DFT results

Within RPBE at r2SCAN's lattice, a nitrogen–germanium defect pair (N_i–Ge_Si) in diamond cubic Si in Fd-3m (charge -1, C1 symmetry, local vibrational mode: the highest of 2, an asymmetric Si-N-Si stretch) is found to have a vibrational wavenumber in the harmonic approximation using a cell with 64 sites and a single k point of 1125 1/cm. The band of the Al-O stretch of OH bonded to two Al (one mode per cell) at the reacting site after the step O-H* + MoCl5 → O-MoCl4* + HCl on hydroxylated alpha-Al2O3 (0001) carrying 15.3 × 10¹⁴ bridging OH/cm² (simulation cell of 1.4 nm²) was studied in r2SCAN+rVV10 (remark: such values missed their lab check in r2SCAN+rVV10; the product may have lower forms; less sure, as it couples to atoms that were held), where its ω_harm equals 716 1/cm. Within HSE06 at r2SCAN's lattice, a silicon–hafnium defect pair (Si_N–Hf_Si) in β-Si3N4 (charge +3, Cs symmetry, local vibrational mode: the 2nd highest of 3 found about its light atoms, mostly of atoms other than the defect's Si, in a phonon gap) (remark: its lab check passed, but had no case like this; further local modes may be missing; may lie within the host's longitudinal optical band) is found to have a harmonic vibrational wavenumber of 769 1/cm. The band of the umbrella of CH3 bonded to C (2 modes per cell) at the reacting site after the step O-H* + O-Hf(NEtMe)3* → (O)2Hf(NEtMe)2* + HNEtMe (earlier: Hf(NEtMe)4 binds at O-H and loses NEtMe as HNEtMe) on amorphous SiO2 with 4.1 OH per nm² (1.5 nm² cell) was studied in r2SCAN+rVV10 (remark: such values missed their lab check in r2SCAN+rVV10; one small patch, and a learned potential made the glass; the product may have lower forms), where its intensity-weighted ⟨ν̃_harm⟩ equals 1389 1/cm. Within DFT (PBEsol), the band of the bend of OH bonded to Hf (the higher in wavenumber of 2 such; one mode per cell) at the reacting site after the step O-H* + HfI4 → O-HfI3* + HI on HfO2(-111) (monoclinic, hydroxylated, terminal OH 2.3/nm², bridging OH 2.3/nm²) (simulation cell of 1.3 nm²) (remark: such values missed their lab check in r2SCAN+rVV10; the product may have lower forms) is found to have an ω_harm of 704 1/cm. A nitrogen–magnesium defect pair (N_C–Mg_Si) in 4H-SiC (4H polytype, charge -1, Cs symmetry, local vibrational mode: the highest of 2, in a phonon gap) was studied in RPBE at r2SCAN's lattice (remark: its lab check passed, but had no case like this), where its harmonic vibrational wavenumber equals 714 1/cm.